DFT results

At the SCAN level, Hf5NbN6 (P-3m1) shows a DOS near E$_{F}$ (about ±0.4 eV) of 0.302 states/eV per atom.
According to SevenNet-0+D3(BJ) (machine-learned potential), BaInAs (P3m1, trigonal) has a c$_{44}$ of 16.10 GPa.